Computed values

Q: What does r2SCAN give for Pb₆Bi₃IBr₂ [C2/m]?
A: The calculated density is 8.309 g/cm3, the mean NN distance is 3.235 angstrom, the a is 8.108 angstrom, the lattice parameter b is 14.04 angstrom, the c-axis length is 8.046 angstrom and the lattice angle β of the conventional cell is 109.7 °.

Q: What does r2SCAN give for Ni₅SiAs [P4/mmm]?
A: The calculated density is 8.128 g/cm3, the mean NN distance is 2.368 angstrom, the a is 3.584 angstrom, the c-axis length is 6.307 angstrom and the avg. NN distance at the Si site (12 neighbors) is 2.465 angstrom.

Q: What does r2SCAN give for K₂MgTe₂ [Ibam]?
A: The calculated density is 3.139 g/cm3, the mean NN distance is 3.092 angstrom, the a is 7.589 angstrom, the lattice parameter b is 14.20 angstrom, the c-axis length is 7.023 angstrom and the avg. NN distance at the Mg site (4 neighbors) is 2.805 angstrom.

Q: What does r2SCAN give for AgLa₂C₃O₉F [P6̄m2]?
A: The calculated density is 4.890 g/cm3, the mean NN distance is 1.572 angstrom, the a is 5.119 angstrom, the c-axis length is 8.748 angstrom and the avg. NN distance at the Ag site (6 neighbors) is 2.463 angstrom.

Q: What does r2SCAN give for VIrPd [P6₃/mmc]?
A: The calculated density is 13.78 g/cm3, the mean NN distance is 2.533 angstrom, the a is 4.254 angstrom, the c-axis length is 5.375 angstrom and the avg. NN distance at the Pd site (11 neighbors) is 2.686 angstrom.

Q: What does r2SCAN give for YZrNi₄Ga₂ [P6̄m2]?
A: The calculated density is 7.546 g/cm3, the mean NN distance is 2.511 angstrom, the a is 4.084 angstrom, the c-axis length is 8.443 angstrom and the avg. NN distance at the Y site (8 neighbors) is 2.866 angstrom.

Task: estimate the r2SCAN result for Nb4Au [I4/m].
Answer: calculated density 10.54 g/cm3, mean NN distance 2.840 angstrom, a 7.186 angstrom, c-axis length 3.469 angstrom and avg. NN distance at the Nb site (14 neighbors) 3.045 angstrom

Q: What does r2SCAN give for Th4N4BrF3 [I4mm]?
A: The calculated density is 8.703 g/cm3, the mean NN distance is 2.406 angstrom, the a is 5.825 angstrom, the c-axis length is 12.61 angstrom and the avg. NN distance at the F site (18 neighbors) is 3.434 angstrom.

Q: What does r2SCAN+D3(BJ) give for Sb3AsS2Se4 [Cm]?
A: The calculated density is 5.335 g/cm3, the mean NN distance is 2.640 angstrom, the a is 19.16 angstrom, the lattice parameter b is 3.904 angstrom, the c-axis length is 6.875 angstrom and the lattice angle β of the conventional cell is 96.96 °.

Task: estimate the r2SCAN result for CsLiPdF₆ [P312].
Answer: calculated density 3.809 g/cm3, mean NN distance 2.048 angstrom, a 5.225 angstrom, c-axis length 6.644 angstrom and avg. NN distance at the Cs site (6 neighbors) 2.944 angstrom

Q: What does PBEsol give for ZnInGe₃ [Cm]?
A: The calculated density is 6.514 g/cm3, the mean NN distance is 2.671 angstrom, the a is 6.277 angstrom, the lattice parameter b is 6.279 angstrom, the c-axis length is 6.021 angstrom and the lattice angle β of the conventional cell is 121.2 °.

Task: estimate the r2SCAN result for indium(III) sulfide [C2/m].
Answer: calculated density 4.660 g/cm3, mean NN distance 2.579 angstrom, a 6.571 angstrom, lattice parameter b 11.39 angstrom, c-axis length 6.594 angstrom and lattice angle β of the conventional cell 109.8 °
In the lab, In2S3 (β, I41/amd) shows a density of 4.613 g/cm³ (single crystal).